First-principles data

We ran rev-vdW-DF2 on an ordered monolayer of the carboxylic acid C9H18O2 (R-COOH → RCOO* + ½ H2, R = octyl) on bare θ-TaN(0001), ending in Ta (4.48 molecules per nm², 1 per cell) (remark: a carboxylate has bent over, and binds through its carbon too) and found that its number of gauche defects in the tails is 0 per cell, its avg. no. of bonds to substrate is 9 per molecule, its average O(molecule)–Ta(surface) bond distance is 2.29 Å and its average C(molecule)–Ta(surface) bond distance is 2.49 Å.
We ran r²SCAN+rVV10 on r²SCAN geometries on Nb interstitial in hydrogenated amorphous silicon nitride (a-SiN:H, 20 at.% H) (charge +1, Fermi level at mid-gap, mean over cells' lowest sites) (remark: not checked against measurements; the glass is a bond-switching model) and found that its solution energy with bulk niobium as the reference state is 1.08 eV and its solution energy (atomic Nb reference) is -5.68 eV.